First-principles data

aqueous [MoO(H2PO4)(OH)2(H2O)2] (octahedral, doublet, ligand bound by 1 phosphoryl O, protonated at phosphoryl O ×2; ligand, in any protonation state: phosphate) was studied in B3LYP-D4/C-PCM with 12 explicit outer waters, where its mean bond length from Mo to the ligand's phosphoryl O equals 2.056 Å, its mean bond length from Mo to oxo equals 1.680 Å, its mean bond length from Mo to hydroxide equals 1.966 Å, its mean bond length from Mo to water equals 2.275 Å, its number of hydrogen bonds donated to the outer waters equals 6 and its number of hydrogen bonds accepted from the outer waters equals 6.